Simulation summary

An In atom (bonded to 6 O; 3.03 Å from the defect) at an O vacancy with one H 2.7 Å away (charge -1; as H on metal; the missing O was bonded to 1 In, 1 Ga and 1 Zn; the metals nearest to the vacant site are Ga at 1.6 Å, Zn at 1.7 Å, In at 2.3 Å, Zn at 3.2 Å and Zn at 3.7 Å) in amorphous indium gallium zinc oxide with an atomic ratio of In:Ga:Zn = 5:1:6 was studied in r2SCAN (remark: not checked against measurements; a learned potential made the glass; it may ionize in a larger cell; metals trap two of the electrons, and in HSE06 such forms are almost never as stable as charge +1; without the cell's charged background, about 0.2 eV higher per unit of positive charge; with the core hole its sign may differ), where its initial-state contribution to the In 1s binding energy shift from the average over In atoms in the defect-free film equals -0.25 eV and its change in the atom's initial-state In 1s binding energy on introducing the defect equals 0.04 eV.

Within r2SCAN, an In atom (bonded to 5 O; to 6 O without the defect; 2.65 Å from the defect) at an O vacancy (charge +2; the missing O was bonded to 4 In; nearest metals In at 2.2 Å, In at 2.5 Å, In at 2.6 Å, In at 2.7 Å and In at 3.1 Å) in amorphous indium gallium zinc oxide with an atomic ratio of In:Ga:Zn = 3:1:1 (remark: not checked against measurements; a learned potential made the glass; without the cell's charged background, about 0.2 eV higher per unit of positive charge; with the core hole its sign may differ) is found to have an initial-state contribution to the In 1s binding energy shift from the average over In atoms in the defect-free film of 0.28 eV and a change in the atom's initial-state In 1s binding energy on introducing the defect of 0.04 eV.

An In atom (bonded to 6 O; 3.91 Å from the defect) at interstitial H (charge -1; as a hydroxyl; nearest metals Zn at 2.2 Å, In at 2.4 Å, In at 2.6 Å, In at 2.8 Å and Ga at 3.3 Å) in amorphous indium gallium zinc oxide with an atomic ratio of In:Ga:Zn = 2:3:1 was studied in r2SCAN (remark: not checked against measurements; a learned potential made the glass; metals trap two of the electrons, and in HSE06 such forms are almost never as stable as charge +1; without the cell's charged background, about 0.2 eV higher per unit of positive charge; with the core hole its sign may differ), where its initial-state contribution to the In 1s binding energy shift from the average over In atoms in the defect-free film equals -0.09 eV and its change in the atom's initial-state In 1s binding energy on introducing the defect equals -0.26 eV.

Within r2SCAN, an In atom (bonded to 5 O and 1 H; to 5 O without the defect; 2.04 Å from the defect) at an O vacancy holding one H (charge +1; as H on metal; the missing O was bonded to 3 In and 1 Zn; nearest metals Zn at 2.0 Å, In at 2.1 Å, In at 2.2 Å, In at 2.8 Å and In at 3.5 Å) in amorphous In-Zn oxide (In:Zn = 2:1) (remark: not checked against measurements; a learned potential made the glass; without the cell's charged background, about 0.2 eV higher per unit of positive charge; with the core hole its sign may differ) is found to have an initial-state contribution to the In 1s binding energy shift from the average over In atoms in the defect-free film of 0.53 eV and a change in the atom's initial-state In 1s binding energy on introducing the defect of 0.33 eV.